Computed values

According to PET-OMAD-S (machine-learned potential), K2Sb2STe2Se in P1 has a lowest zone-centre optic mode frequency (negative when imaginary) of 31.35 cm^-1.
At the PET-MAD-S 1.6 (machine-learned potential) level, SnRbAs in P3m1 shows a lowest zone-centre optic mode frequency (negative when imaginary) of 67.17 cm^-1, an average κL at 300 K of 2.615 W/(m K), a basal-plane (⊥ c) lattice thermal conductivity at T = 300 K of 2.816 W/(m K), a lattice thermal conductivity in the c direction at 300 K of 2.213 W/(m K) and an average κL at 300 K (isotopically pure) of 2.640 W/(m K).
According to DFT (LDA), Sb₃Se₂ in R3̄m has a lowest zone-centre optic mode frequency (negative when imaginary) of 49.09 cm^-1.
According to DFT-PBEsol, ordered Cs₀.₅Rb₀.₅In₀.₅Ga₀.₅O₂ in I4̄ has a lowest zone-centre optic mode frequency (negative when imaginary) of 65.69 cm^-1, a one-third of the trace of the high-frequency dielectric tensor of 3.668, a directionally averaged long-wavelength refractive index of 1.915 and a refractive index difference ne − no of -0.033.